r2SCAN meta-GGA predicts that a Zn atom (neighbours O at 1.91, 1.96, 1.96 and 2.19 Å; nearest metal Ga at 2.69 Å; 2.92 Å from the defect) at an O vacancy (charge +1; the missing O was bonded to 1 In, 1 Ga and 2 Zn; nearest metals Zn at 2.1 Å, Ga at 2.2 Å, In at 2.4 Å, Zn at 2.9 Å and Zn at 2.9 Å) in reduced-density amorphous InGaZnO₄ (ρ = 4.75 g cm⁻³) (remark: a learned potential made the glass; this form is never the stable one in HSE06) has a s-like net spin within the atom's PAW radius of 0.004 electrons, an on-site p spin magnetisation within the PAW radius of 0.004 electrons and an on-site d spin population (PAW sphere) of 0.003 electrons.
r2SCAN meta-GGA predicts that a Zn atom (neighbours O at 1.95, 1.96 and 2.20 Å; nearest metal Zn at 2.72 Å; 1.81 Å from the defect) with the most spin in its sphere at an O vacancy (charge +1; the missing O was bonded to 1 Ga and 3 Zn; nearest metals Zn at 1.8 Å, Zn at 2.1 Å, Zn at 2.3 Å, Ga at 2.7 Å and Zn at 2.9 Å) in non-crystalline In–Ga–Zn oxide with [In]:[Ga]:[Zn] = 1:3:6 (remark: a learned potential made the glass; this form is never the stable one in HSE06) has a s-like net spin within the atom's PAW radius of 0.079 electrons, an on-site p spin magnetisation within the PAW radius of 0.065 electrons and an on-site d spin population (PAW sphere) of 0.004 electrons.
HSE06 on r2SCAN geometries predicts that an In atom (neighbours O at 2.06, 2.07, 2.07 and 2.07 Å; nearest metal Zn at 3.12 Å; 2.58 Å from the defect) at an O vacancy (charge +1; the missing O was bonded to 2 In and 1 Ga; nearest metals In at 2.1 Å, Ga at 2.5 Å, In at 2.6 Å, Zn at 3.1 Å and In at 4.0 Å) in non-crystalline In–Ga–Zn oxide with [In]:[Ga]:[Zn] = 1:1:2 (remark: a learned potential made the glass; this form is never the stable one in HSE06) has a s-like net spin within the atom's PAW radius of 0.007 electrons, an on-site p spin magnetisation within the PAW radius of 0.007 electrons and an on-site d spin population (PAW sphere) of 0.007 electrons.
LAK on r2SCAN geometries predicts that an O atom (neighbours Zn at 1.91 Å (which has 4 O), Zn at 1.95 Å (3 O), Zn at 1.97 Å (4 O), Zn at 2.11 Å (4 O); 2.5 Å from the defect) at an O vacancy holding two H (charge +1; as two H on metals; the missing O was bonded to 1 In and 3 Zn; nearest metals Zn at 1.7 Å, In at 1.9 Å, Zn at 2.2 Å, Zn at 2.7 Å and In at 3.2 Å) in amorphous ternary oxide containing indium and zinc in a mole ratio of 1 to 2 (remark: a learned potential made the glass; this form is never the stable one in HSE06) has a s-like net spin within the atom's PAW radius of 0.003 electrons and an on-site p spin magnetisation within the PAW radius of 0.080 electrons.
LAK on r2SCAN geometries gives an O atom (neighbours Ga at 1.83 Å (which has 3 O), Zn at 1.99 Å (4 O), Zn at 2.06 Å (4 O), Zn at 2.11 Å (4 O); 3.25 Å from the defect) at an O vacancy (charge +1; the missing O was bonded to 1 Ga and 3 Zn; nearest metals Ga at 1.8 Å, Zn at 2.3 Å, Zn at 2.3 Å, Zn at 2.4 Å and Zn at 3.5 Å) in amorphous ternary oxide containing gallium and zinc in a mole ratio of 1 to 5 (remark: a learned potential made the glass; this form is never the stable one in HSE06) a s-like net spin within the atom's PAW radius of 0.003 electrons and an on-site p spin magnetisation within the PAW radius of 0.042 electrons.
HSE06 on r2SCAN geometries gives an O atom (neighbours Ga at 1.86 Å (which has 4 O), Zn at 1.97 Å (4 O), Zn at 2.09 Å (5 O); H at 2.10 Å; 2.09 Å from the defect) at an O vacancy holding two H (charge +1; as two H on metals; the missing O was bonded to 2 Ga and 2 Zn; nearest metals Ga at 2.2 Å, Zn at 2.4 Å, Ga at 2.4 Å, Zn at 2.6 Å and Ga at 3.6 Å) in amorphous ternary oxide containing gallium and zinc in a mole ratio of 2 to 1 (remark: a learned potential made the glass; this form is never the stable one in HSE06) a s-like net spin within the atom's PAW radius of 0.006 electrons and an on-site p spin magnetisation within the PAW radius of 0.150 electrons.
LAK on r2SCAN geometries predicts that an H atom (no metal; nearest O at 2.38 and 2.60 Å) with the most spin in its sphere at interstitial H (charge 0; as unbonded H; nearest metals Ga at 2.6 Å, Ga at 2.9 Å, Ga at 2.9 Å, Ga at 2.9 Å and Ga at 3.0 Å) in Ga₂O₃ in the amorphous phase (remark: a learned potential made the glass; the structure isn't a minimum in HSE06; this form is never the stable one in HSE06) has a s-like net spin within the atom's PAW radius of 0.363 electrons.
LAK on r2SCAN geometries gives an O atom (neighbours Zn at 2.10 Å (which has 4 O), In at 2.11 Å (5 O), In at 2.16 Å (6 O), In at 2.25 Å (5 O); 2.43 Å from the defect) at interstitial H (charge 0; as H on metal; nearest metals Zn at 1.8 Å, Zn at 1.8 Å, In at 2.9 Å, In at 3.0 Å and Zn at 3.2 Å) in amorphous ternary oxide containing indium and zinc in a mole ratio of 1 to 1 (remark: a learned potential made the glass; the structure isn't a minimum in HSE06; this form is never the stable one in HSE06) a s-like net spin within the atom's PAW radius of 0.003 electrons and an on-site p spin magnetisation within the PAW radius of 0.077 electrons.